Nb3V2Cr (space group Cmmm); DFT (LDA) (remark: doubtful: it includes the strain energy of another functional's geometry); V5Cr–Nb5Cr mixing energy (Cmmm endmembers as reference): 35.03 meV/atom